DFT results

Calculations on the wet-etch step in which H3PO4 in water breaks the Ge-O bond of Ge(OH)3-OSi(OH)3 (cluster model of the oxide formed on SiGe) (3 additional explicit H₂O, etchant at 1 mol L⁻¹, associative reaction path) with PBE0-D3(BJ)/SMD//B3LYP-D4 (remark: this method missed its lab check) yield a ΔG(separated reactants → product complex) at 25 °C of 3.4 kJ mol⁻¹.

With r2SCAN+rVV10//PBE0-D3(BJ), we obtain for the gas-phase reaction Al(CH3CH(CH2)CH3)2F → Al(CH3CH(CH2)CH3)F + CH3CH(CH2)CH3 (remark: not checked against measurements) an enthalpy of reaction at 298 K of 300.2 kJ mol⁻¹.

Calculations on Ti-doped polar orthorhombic ZrO2 (Pca2₁) with Ti on 18.8% of cation sites (σ = 0, single SQS configuration, Zr26Ti6O64) with r2SCAN+rVV10 (remark: not checked against measurements) yield a calculated energy gap (counting any defect levels) of 3.2 eV.

With r2SCAN, we obtain for an H atom (of a hydroxyl; nearest O at 0.976 and 2.03 Å; its O has Zn at 2.09 Å (which has 4 O), Zn at 2.13 Å (5 O), In at 2.19 Å (6 O)) at interstitial H (charge -1; as a hydroxyl; nearest metals Zn at 2.3 Å, Zn at 2.5 Å, Zn at 2.6 Å, In at 2.7 Å and Zn at 3.0 Å) in amorphous In-Zn oxide (In:Zn = 1:3) (remark: such values missed their lab check, which had only other elements; a learned potential made the glass; it may ionize in a larger cell; metals trap two of the electrons, and in HSE06 such forms are almost never as stable as charge +1) a ²H quadrupolar coupling constant (C_Q) of 0.269 MHz and an electric field gradient asymmetry parameter of 0.04.